First-principles data

the reaction Zr(cyclo[CCHCHCHCH])Cl3* → ZrCl3* + cyclo[CCHCHCHCH]* on Si-terminated ZrSi2(021) (axes c < a < b) was studied in r2SCAN+rVV10//rev-vdW-DF2 (remark: the same calculation in rev-vdW-DF2 missed its lab check; close to its periodic image, so may depend on the cell's size; DFT didn't follow the whole path), where its Ea from the adsorbed reactant equals 1.04 eV.
Within HSE06 ΔSCF on r2SCAN+rVV10 geometries, a C atom (in C3H9Si; bonded to 3 H and Si; one of 3 alike) of reacted SiMe3Cl (split into C3H10OSi (with OH from the slab, with no bond to the surface) and Cl (on Ga)) on GaN(101̄0) with one OH adsorbed at each top-layer Ga site and one H at each top-layer N site (coverage 1.01 per nm²) (remark: its lab check passed, but had no case like this; other products may be lower) is found to have a binding energy Eb of the carbon 1s level with respect to the vacuum level of the surface without adsorbates (calibrated to one measured line) of 288.84 eV.
A defect pair of an In dopant on a Ga site and an In dopant on a Ga site in monoclinic Ga₂O₃ (charge 0, on the Ga site with 6 O at 1.94 to 2.07 Å, atom: O with 3 Ga at 1.85 to 1.95 Å, 3.3 Å from the defect) was studied in r2SCAN, where its ground-state Bader charge of O equals -1.30 e and its change in O Bader charge relative to the perfect crystal equals 0.00 e.
Within r2SCAN+rVV10, the band of the bend of CH bonded to two C and two Mo (mixed with the C-C stretch of C bonded to three C and Mo; one mode per cell) at the reacting site after the step Pt(MeCp)Me3 → Pt(MeCp)Me2* + Me* on bare Mo(110) (1.1 nm² cell) (remark: such values missed their lab check in r2SCAN+rVV10; other bonds also changed, which the equation doesn't show; the product may have lower forms) is found to have a harmonic frequency ω of 763 cm⁻¹.